Computed values

Within HISS, the (10-10) surface of Fe7GaAl4 (P-3m1) (3.5 Å film) is found to have a calculated band gap of 0.00 eV.
Within r2SCAN+SOC, the (110) surface of Hf3Ru2Pd (P4/mmm) (9.0 Å film) is found to have a work function of 4.27 eV.
rhombohedral Hf2IrGa3 (R-3m) was studied in r2SCAN, where its lattice constant a equals 5.187 Å, its lattice constant c equals 12.65 Å, its density equals 12.82 g/cm³, its mean distance to the nearest neighbour equals 2.721 Å and its mean distance from Hf to its 16 nearest neighbours equals 3.071 Å.
Within HSE06, the (100) surface plane of monoclinic KGdPdO3 (C2/m) (12.5 Å film) is found to have an ionization potential of 4.29 eV.
The (100) surface of Ba2Sr6Ca (C2/m) (6.2 Å film) was studied in PBEsol, where its surface energy equals 0.46 J/m2.
The (001) surface of SrTeO4 (C2/c) (4.1 Å film) was studied in LDA, where its calculated smallest direct gap equals 1.661 eV.
Within DD-r2SCANH, a neutral Ni antisite on the In site (Ni_{In}) in cubic LiZrNiIn (F-43m) (32-atom cell) is found to have a calculated widest gap near the Fermi level of 0.238 eV, a calculated gap between filled and empty levels of 0.171 eV, a net spin moment of the cell of 3 μB and a largest spin moment on one atom of 1.231 μB.
Within r2SCAN+SOC, Cu on the Zn site (Cu_{Zn}) in tetragonal Nb6WZn (I4/mmm) (1 in 4) is found to have a density of states within about 0.4 eV of the Fermi level of 0.955 states/eV per atom.
Within SOGGA, Pb on the In site (Pb_{In}) (site 3 of 3) in tetragonal ordered In0.75Ga0.25P0.5As0.5 (P-4m2) (1 in 12) (remark: doubtful) is found to have a net spin moment of the cell of 0.204 μB and a largest spin moment on one atom of 0.025 μB.
The (11-20) surface plane of rhombohedral HgBiAs (R3m) (10.0 Å film) was studied in PBEsol, where its mean distance to the nearest neighbour equals 2.780 Å, its distance between the film's outermost nuclei equals 8.789 Å and its shortest distance between two atoms equals 2.577 Å.
Na2AgAsS4 (Pmn21) was studied in revTPSS (remark: doubtful: it includes the strain energy of another functional's geometry), where its formation energy equals -0.50 eV/atom.
The (100) surface plane of tetragonal Rh2Pd (I4/mmm) (6.7 Å film) was studied in HSE06 (remark: doubtful: it includes the strain energy of another functional's geometry), where its surface energy equals 2.20 J/m2.
Within LDA, the (100) surface plane of tetragonal AgCuZn2 (I-4m2) (5.6 Å film) is found to have a density of states within about 0.2 eV of the Fermi level of 0.288 states/eV per atom.
Within PBEsol, the neutral Be self-interstitial (Be_{i}) in tetragonal BaBe2N2 (I4/mcm) (30-atom cell, from the pure elements) is found to have a formation energy of 2.51 eV.
Hf substituting for Mo in A15 Mo3Si (Pm-3n) (4.17% Hf) was studied in r2SCAN, where its density of states within about 0.4 eV of the Fermi level equals 0.452 states/eV per atom.
Within HSE06, a neutral Se monovacancy (V_{Se}) (site 1 of 3) in monoclinic MgZn5S3Se3 (Cm) (36-atom cell, from the pure elements) is found to have a formation energy of 3.87 eV.